Simulation summary

Formula	Space group	Case	Theory	Remark	Result
wurtzite zinc oxide	-	carbon substituting for oxygen, net spin 0 μB at charge +6 and 1 μB at charge +5, in a metastable form at charge +6	HISS	one charge is never the lowest (negative U); an unsure charge correction; one vibration describes it poorly; from an extrapolated curve; such barriers missed their lab check, and real ones can be far lower	Marcus barrier for electron capture in charge state +6 0.04 eV; Marcus barrier for valence-band hole capture by the +5 charge state 0.00 eV
zinc-blende gallium arsenide	-	sulfur–hydrogen complex (S_{As}–Hᵢ), net spin 0 μB at charge +2 and 1 μB at charge +1, in a metastable form at charge +2	DFT-r2SCAN	one charge is never the lowest (negative U); the pair isn't bound at some charges; the carrier changes its orbital on the way; such barriers missed their lab check, and real ones can be far lower	Marcus barrier for electron capture in charge state +2 0.00 eV; ΔEb for hole capture, q = +1 (classical, from potential energy curves along the configuration coordinate) 0.09 eV; Marcus barrier for valence-band hole capture by the +1 charge state 0.05 eV
beta-Si3N4	P63/m	Mg on Si's site next to Si on N's site, on the N site with 3 Si neighbours at a mean 1.73 Å, net spin 0 μB at charge +1 and 1 μB at charge 0	DD-r²SCAN	such barriers missed their lab check, and real ones can be far lower	Marcus barrier for electron capture in charge state +1 1.49 eV; ΔEb for hole capture, q = 0 (classical, from potential energy curves along the configuration coordinate) 2.38 eV; Marcus barrier for valence-band hole capture by the 0 charge state 1.51 eV
β-gallium oxide	-	rhenium substituting for gallium, on the Ga site with 4 O neighbours at a mean 1.84 Å, net spin 0 μB at charge +4 and 1 μB at charge +3, in a metastable form at charge +3	DD-r²SCAN	one vibration describes it poorly; such barriers missed their lab check, and real ones can be far lower	Marcus barrier for electron capture in charge state +4 1.04 eV